{"formula": "wurtzite GaN", "sg": "P63mc", "case": "Fe on Ga's site next to interstitial Be, charge +2, spin 5/2, about Cs symmetry, nucleus: Ga with 4 N at 1.93 to 1.95 Å, 3.21 Å from the atom with the most spin, mean of 2 alike", "xc": "DD-PBE0 on HSE06 geometries", "nuclear quadrupole coupling constant (NQCC) of gallium-69 [MHz]": -6.70, "∫(ρ↑ − ρ↓) dV over the atom's Voronoi cell [electrons]": 0.011}